DFT results

PET-OMAD-S (machine-learned potential) predicts that Al2GeSe (I-42d) (at 4 GPa) has a shear modulus (Hill average) of 27.82 GPa, a Young's modulus (Hill average) of 74.31 GPa, an elastic constant C11 of 97.17 GPa, an elastic constant C12 of 66.40 GPa, an elastic constant C13 of 62.21 GPa and an elastic constant C33 of 102.5 GPa.